First-principles data

r2SCAN+U predicts that zinc scandium chromium oxide (ZnSc2CrO6) (space group Pmc21) has a density ρ of 4.58 g/cc and a formation energy with respect to competing phases of 81 meV per atom.
DFT-r2SCAN predicts that ScCr2Zn (space group P4/mmm) has a density ρ of 5.54 g/cc, a formation energy with respect to competing phases of 217 meV per atom, a crystal binding energy relative to isolated atoms of 3.10 eV/atom and a density of states at the Fermi energy of 0.54 per eV per atom.
r2SCAN+rVV10 gives thallium selenide (Tl2Se) (space group P63/mmc) a density ρ of 8.29 g/cc, a formation energy with respect to competing phases of 32 meV per atom, a crystal binding energy relative to isolated atoms of 2.86 eV/atom and a density of states at the Fermi energy of 0.08 per eV per atom. As measured, Tl2Se (phase not stated) has a density of 9.05 g/cm³ (298 K) and a cohesive energy of 2.37 eV per atom (heats of formation).
DFT-r2SCAN predicts that BNTcZr (space group Cmcm) has a density ρ of 8.12 g/cc, a formation energy with respect to competing phases of 34 meV per atom, a crystal binding energy relative to isolated atoms of 6.90 eV/atom and a density of states at the Fermi energy of 0.38 per eV per atom.
DFT-r2SCAN predicts that intermetallic WRu4 (space group Cmcm) has a density ρ of 13.98 g/cc, a crystal binding energy relative to isolated atoms of 6.63 eV/atom and a density of states at the Fermi energy of 0.884 per eV per atom.
DFT-r2SCAN gives hafnium iridium carbide (Hf3IrC2) (space group P63/mmc) a density ρ of 14.49 g/cc, a formation energy with respect to competing phases of 167 meV per atom, a crystal binding energy relative to isolated atoms of 7.81 eV/atom and a density of states at the Fermi energy of 0.35 per eV per atom.
r2SCAN+U predicts that ScCrF5 (space group C2/c) has a density ρ of 3.08 g/cc and a formation energy with respect to competing phases of 28 meV per atom.
r2SCAN+rVV10 gives 1T-CrS2 a density ρ of 3.73 g/cc, a crystal binding energy relative to isolated atoms of 4.06 eV/atom and a density of states at the Fermi energy of 0.521 per eV per atom.
r2SCAN+U predicts that praseodymium copper oxide (PrCuO3) (space group R-3c) has a density ρ of 7.39 g/cc and a formation energy with respect to competing phases of 24 meV per atom.
r2SCAN+rVV10 predicts that AgCuF6S (space group P-1) has a density ρ of 4.45 g/cc, a formation energy with respect to competing phases of 42 meV per atom and a crystal binding energy relative to isolated atoms of 3.36 eV/atom.
DFT-r2SCAN predicts that intermetallic V6ZnSn (space group Pmm2) has a density ρ of 6.88 g/cc, a formation energy with respect to competing phases of 130 meV per atom, a crystal binding energy relative to isolated atoms of 4.06 eV/atom and a density of states at the Fermi energy of 0.84 per eV per atom.
r2SCAN+rVV10 predicts that tungsten nickel phosphide (WNi3P4) (space group P-6m2) has a density ρ of 7.86 g/cc, a formation energy with respect to competing phases of 44 meV per atom, a crystal binding energy relative to isolated atoms of 5.13 eV/atom and a density of states at the Fermi energy of 0.31 per eV per atom.
r2SCAN+rVV10 gives C2HfO6 (space group P63/mmc) a density ρ of 4.04 g/cc, a formation energy with respect to competing phases of 148 meV per atom and a crystal binding energy relative to isolated atoms of 6.42 eV/atom.
DFT-r2SCAN predicts that Pt2Au2IrO5 (space group Pmn21) has a density ρ of 14.01 g/cc, a formation energy with respect to competing phases of 106 meV per atom, a crystal binding energy relative to isolated atoms of 4.43 eV/atom and a density of states at the Fermi energy of 0.26 per eV per atom.
DFT-r2SCAN predicts that Ni2Au (space group Immm) has a density ρ of 13.45 g/cc, a formation energy with respect to competing phases of 121 meV per atom, a crystal binding energy relative to isolated atoms of 4.12 eV/atom and a density of states at the Fermi energy of 0.88 per eV per atom.
DFT-r2SCAN gives strontium yttrium antimonide (Sr3Y2Sb4) (space group Pnma) a density ρ of 4.73 g/cc, a formation energy with respect to competing phases of 93 meV per atom, a crystal binding energy relative to isolated atoms of 3.87 eV/atom and a density of states at the Fermi energy of 0.01 per eV per atom.
r2SCAN+rVV10 gives Bi4GeHg2 (space group R-3m) a density ρ of 9.94 g/cc, a formation energy with respect to competing phases of 56 meV per atom, a crystal binding energy relative to isolated atoms of 2.19 eV/atom and a density of states at the Fermi energy of 0.25 per eV per atom.
DFT-r2SCAN predicts that beryllium aluminum boride (BeAlB) (space group F-43m) has a density ρ of 2.57 g/cc, a formation energy with respect to competing phases of -35 meV per atom, a crystal binding energy relative to isolated atoms of 4.62 eV/atom and a density of states at the Fermi energy of 0.01 per eV per atom.
DFT-r2SCAN gives potassium calcium scandium telluride (K2CaSc2Te5) (space group R3m) a density ρ of 4.26 g/cc, a formation energy with respect to competing phases of 50 meV per atom and a crystal binding energy relative to isolated atoms of 3.84 eV/atom.
DFT-r2SCAN predicts that C2KN4Ti (space group R-3m) has a density ρ of 2.67 g/cc, a formation energy with respect to competing phases of 160 meV per atom and a crystal binding energy relative to isolated atoms of 5.52 eV/atom.
DFT-r2SCAN gives CuZr2O5 (space group C2) a density ρ of 5.90 g/cc, a formation energy with respect to competing phases of 57 meV per atom and a crystal binding energy relative to isolated atoms of 6.63 eV/atom.
DFT-r2SCAN gives indium gallium nitride (In2Ga3N5) (space group P3m1) a density ρ of 6.49 g/cc, a formation energy with respect to competing phases of 81 meV per atom and a crystal binding energy relative to isolated atoms of 4.08 eV/atom.
DFT-r2SCAN gives barium nickel selenide (BaNi3Se4) (space group Pc) a density ρ of 6.14 g/cc, a formation energy with respect to competing phases of 57 meV per atom, a crystal binding energy relative to isolated atoms of 4.06 eV/atom and a density of states at the Fermi energy of 0.24 per eV per atom.
DFT-r2SCAN predicts that iron gallium carbide (Fe2GaC) (space group P63/mmc) has a density ρ of 7.61 g/cc, a crystal binding energy relative to isolated atoms of 4.83 eV/atom and a density of states at the Fermi energy of 0.375 per eV per atom.